Calculated properties

Crystal & Symmetry & System & Theory & Remark & Surface energy [J/m²] & measured \\
\hline
SiO2 & I-4 & (110) surface, 12.5 Å film & CHGNet 0.3.0 (machine-learned potential) & - & 1.6 & SiO2 (amorphous): mean surface energy 0.259 J/m² (296 K, surface in air, HF solution calorimetry) \\
Heusler MnNi$_2$Sb(110) slab & Fm$\bar{3}$m & d$_{slab}$ = 6.3 Å & r2SCAN & doubtful: it includes the strain energy of another functional's geometry & 1.0 & - \\